Computed values

MnSiZr [P6̄2m] by r2SCAN -> calculated band gap 0.00 eV
AuS₅Y₆ [C2/m] by r2SCAN -> mean Bader charge (Y) 1.76 e, mean Bader charge (Au) -2.28 e, mean Bader charge (S) -1.66 e
Cs2NpF6 [P-3m1] by r2SCAN -> nearest neighbours (Np–F) 2.17 Å, nearest neighbours (Cs–F) 3.05 Å
CsK₃Te₆U₂ [C2/m] by r²SCAN+rVV10 -> volume 39.2 Å³ per atom
Ba2LaCr2TaO8 [P4/mmm] by r²SCAN+U -> volume 13.7 Å³ per atom
C₂LaRu [Amm2] by r2SCAN -> electrons per atom (filled shells, La 5d) 1.8, band centre from the Fermi level (filled shells, La 5d) -3.27 eV, electrons per atom (filled shells, La 4f) 0.2, band centre from the Fermi level (filled shells, La 4f) -2.10 eV, electrons per atom (filled shells, Ru 4d) 7.0, band centre from the Fermi level (filled shells, Ru 4d) -2.68 eV
YMgInAl [Pmmm] by r2SCAN -> field gradient Vzz (Y) 1.26 ×10²¹ V/m², field gradient's asymmetry (Y) 0.78, field gradient Vzz (Mg) 0.62 ×10²¹ V/m², field gradient's asymmetry (Mg) 0.19, quadrupole coupling size (Mg) 2.98 MHz, highest NQR line (Mg) 0.888 MHz
C22H24CuN4O4 [P-1] by r²SCAN+rVV10 -> shear modulus 5.9 GPa, Young's modulus 15.4 GPa, Poisson ratio 0.30, density 1.57 g/cm³, hydrostatic bulk modulus 11.7 GPa, universal anisotropy index 6.6